Computed values

Compound; System; Theory; Result
bixbyite In2O3; Cl_O defect; DFT-r2SCAN; "dNN(Cl–In) at q = +1 2.40 Å; off-center displacement of Cl (charge state +1) 0.32 Å"
zinc-blende InSb; Cl_Sb defect; DFT-HSE06; "dNN(Cl–In) at q = +2 2.82 Å; off-center displacement of Cl (charge state +2) 0.37 Å"